First-principles data

Q: What does r2SCAN give for Sr3BO3P (space group P63/mmc)?
A: The upper limit of the phonon spectrum is 1312 cm-1, the frequency of the highest longitudinal optical (LO) mode at the Γ point is 1300 cm-1, the first moment of the normalized phonon density of states is 355 cm-1, the Debye temperature from the mean phonon frequency is 682 K, the largest phonon band gap is 297 cm-1 and the zero-point vibrational energy (ZPVE) is 66.1 meV atom⁻¹.